Computed values

crystal & symmetry & theory & result \\
\hline
Cd$_3$Mg$_{14}$Sr$_2$ & R-3m & DFT (r2SCAN) & width of the hyperbolic energy window 0.00 eV; C* 1; CIE L* 91; CIE a* 1; b* -1; plasma energy (minimum over polarisation directions) 4.21 eV \\
PbZrB$_2$O$_6$ & R-3 & DFT (r2SCAN) & Raman shift of the strongest line above 50 cm⁻¹ 1240 cm-1; Raman scattering efficiency of the strongest peak above 50 cm⁻¹ 176.3 10⁻⁹ per cm and steradian; total Raman scattering efficiency above 50 cm⁻¹ (excluding LO modes) 382.7 10⁻⁹ per cm and steradian; contribution of the strongest Raman mode to the total peak area above 50 cm⁻¹ (without longitudinal optical modes) 46 %; highest Γ-point phonon frequency without LO–TO splitting 1240 cm-1 \\